Simulation summary

YSc3Al2N6 (P3m1) was studied in PBE, where its lattice constant a equals 3.155 Å and its lattice constant c equals 15.33 Å.
Within r²SCAN+D3(BJ), GaInSSe (Cm, No. 8) is found to have a lattice constant a of 16.45 Å, a lattice constant b of 3.790 Å, a lattice constant c of 12.00 Å, a density of 4.815 g/cm³, a mean distance to the nearest neighbour of 2.444 Å and a β of the conventional cell of 125.2 °.